gaseous Fe(tmeda)(hfac)2, from the crystal with space group P21/c, 4 formula units per primitive cell by r2SCAN on an unrelaxed geometry taken from a crystal -> energy of the S = 0 state relative to the S = 2 state 99 kJ/mol, energy of the S = 1 state relative to the S = 2 state 100 kJ/mol